DFT results

Compound	Space group	Functional	Result
CrRhAs$_{2}$	#26	DFT-r2SCAN	nearest neighbours (Cr–As) 2.45 Å; nearest neighbours (Rh–As) 2.47 Å
Al$_{2}$B$_{12}$H$_{12}$	#202	DFT-r2SCAN	nearest neighbours (B–H) 1.20 Å; nearest neighbours (Al–H) 2.85 Å